DFT results

We ran r²SCAN on In4TeN3 in Pm-3m (remark: doubtful: the cell and its end members may not have kept one structure) and found that its mixing energy relative to InTe and InN in the Fm-3m structure is 835.1 meV atom⁻¹.